GGA-PBEsol gives the (010) surface of Ba4SbBr5 (C2/m) (9.8 Å film) an E_vac − E_VBM of 4.04 eV.
r²SCAN predicts that a (010)-oriented Pb₄O₂SBr₂ surface (C2/m) (6.1 Å thick film) has an E_vac − E_VBM of 5.20 eV.
r²SCAN predicts that a (001)-oriented OsSrO₃ surface (C2/m) (16.4 Å thick film) has an E_vac − E_VBM of 4.23 eV.
HSE12s+SOC predicts that a (100)-oriented Ga₅P₄Sb surface (I4̄) (17.6 Å thick film) has an E_vac − E_VBM of 5.04 eV.